Computed values

According to RPBE//r2SCAN+rVV10, the ligand transfer F* + Ga(NMe2)3 → NMe2* + GaF(NMe2)2, which hands NMe2 to a top Hf atom (originally bonded to 5 F and 1 O) on a-HfO2 with 6.7 F/nm² (1.19 nm² cell) (remark: not checked against measurements; one patch of a glass that a learned potential made; the product has a lower form; the surface is metastable, as it has a lower form) has an overall reaction energy, separated reactants to separated products of 0.41 eV and an E_des(product) of -0.06 eV. According to RPBE//rev-vdW-DF2, the reaction SiHCl* → SiH* + Cl* on Si-terminated MnP-type RhSi(011) (axes b < a < c) (remark: not checked against measurements) has a ΔE_rxn (species adsorbed separately) of -0.20 eV. According to RPBE//rev-vdW-DF2, the reaction MoO2I* → MoO2* + I* on Si-terminated tetragonal MoSi2(112) (remark: this method puts whole depositions too far uphill; the surface itself rearranges) has a ΔE_rxn (species adsorbed separately) of -0.26 eV. At the optB88-vdW//rev-vdW-DF2 level, the reaction Rh(hfac)* + O* → Rh(CF3C(O)CC(CF3)O)* + OH* on Rh(211) (hfac: hexafluoroacetylacetonate) (remark: this method puts whole depositions too far uphill) shows a ΔE_rxn (species adsorbed separately) of -0.04 eV. At the PBE0-D3(BJ) on r2SCAN+rVV10 geometries level, the reaction Si-O + H2O → Si-OH + H-O of one molecule with one Si-O bond in organosilicate glass (SiCOH) with CH3/Si = 2/3 (Si27C18O45H54 model) (at one 1.63 Å bond picked for a low transition state, with the attacked Si bonded to 4 O, and the leaving O to 2 Si at an angle of 126° to the bond) (remark: the same calculation in r2SCAN+rVV10 missed its lab check on reaction energies; the glass is a bond-switching model) shows a ΔE_r with respect to the isolated gas molecule and the empty glass host (exothermic if < 0) of -0.31 eV. According to optB88-vdW//rev-vdW-DF2, the surface reaction Al(CH3)2ClF* + RhF5* ⟶ Rh(CH3)F5* + Al(CH3)ClF* on the Al/Rh-terminated RhAl(110) slab (remark: this method puts whole depositions too far uphill) has a ΔE_rxn (species adsorbed separately) of 0.97 eV. According to optB88-vdW//rev-vdW-DF2, *CH2CHCHCH2O + *O → *CH2CHCCH2O + *OH on Ru(10-11) (remark: not checked against measurements) has a ΔE_rxn (species adsorbed separately) of 0.12 eV. At the r2SCAN+rVV10//rev-vdW-DF2 level, the reaction Ni(CH2CHCH2)(Cp)* → Ni(cyclo[CCHCHCHCH])(CH2CHCH2)* + H* on Ni-terminated δ-Ni2Si(100) (axes b < a < c) (remark: this method puts whole depositions too far uphill) shows a ΔE_rxn (species adsorbed separately) of 0.16 eV. At the RPBE//rev-vdW-DF2 level, the reaction Si(CH3)(N(C(CH3)(NCH3))(CH3))* → SiN(C(CH3)(NCH3))(CH3)* + CH3* on Co(0001) (remark: not checked against measurements) shows a ΔE_rxn (species adsorbed separately) of 0.22 eV. At the optB88-vdW//rev-vdW-DF2 level, CH2C(O)O(a) → CHC(O)O(a) + H(a) on the Ir(111) facet (remark: not checked against measurements) shows a ΔE_rxn (species adsorbed separately) of 0.16 eV. At the rev-vdW-DF2//r2SCAN+rVV10 level, the reaction [S]* + HfCp(NMe2)3 → NMe2* + [S]Hf(C5H5)(NMe2)2* (HfCp(NMe2)3 = (cyclopentadienyl)tris(dimethylamido)hafnium) at a full inhibitor layer of benzenethiol (bound by PhSH → C6H5* + S* + ½ H2; 2.0 per nm²) on clean (110) surface of tungsten (1.48 nm² cell) (remark: not checked against measurements) shows a ΔE, separated reactants → adsorbed products of -0.08 eV and an overall reaction energy, separated reactants to separated products of 3.14 eV. At the r2SCAN+rVV10 level, the reaction O-[C3H9Si]* + GaMe3 → O-GaMe2* + [C3H9Si]Me (GaMe3 = trimethylgallium) at a full inhibitor layer of (dimethylamino)trimethylsilane (bound by SiMe3(NMe2) + H* → SiC3H9* + C2H7N; 2.7 per nm²), less one molecule per cell, on OH-terminated amorphous Al2O3 (7.2 OH nm⁻²) (1.11 nm² cell) (remark: not checked against measurements; one patch of a glass that a learned potential made; the slab has a lower form) shows a ΔE, separated reactants → adsorbed products of 0.07 eV and an overall reaction energy, separated reactants to separated products of 0.61 eV. According to optB88-vdW//rev-vdW-DF2, the reaction SiH2SiH2* → 2 SiH2* on Si-terminated Mo5Si3(110) (remark: not checked against measurements) has a ΔE_rxn (species adsorbed separately) of -0.13 eV. According to RPBE//rev-vdW-DF2, SiH2N(CH3)2(a) → SiHN(CH3)2(a) + H(a) on the Mo(110) facet (remark: not checked against measurements) has a ΔE_rxn (species adsorbed separately) of -0.73 eV. According to rev-vdW-DF2, CH3CHC(CH)CHCHCH(ads) → CHCHCHCCH(ads) + CH3CH(ads) on CoSi2(111) with Si termination (remark: not checked against measurements) has a ΔE_rxn (species adsorbed separately) of 0.07 eV. At the rev-vdW-DF2//r2SCAN+rVV10 level, the reaction [C2H6N]* + Ru(PhEt)(Et-chd) → [C2H6N]Ru(PhEt)* + Et-chd (Ru(PhEt)(Et-chd) = (1-ethyl-1,4-cyclohexadiene)(ethylbenzene)ruthenium) at a full inhibitor layer of bis(dimethylamino)dimethylsilane (bound by SiMe2(NMe2)2 → SiC4H12N* + C2H6N*; 1.1 per nm²), less one molecule per cell, on clean (100) surface of TiN (1.78 nm² cell) (remark: not checked against measurements) shows an overall reaction energy, separated reactants to separated products of -0.02 eV.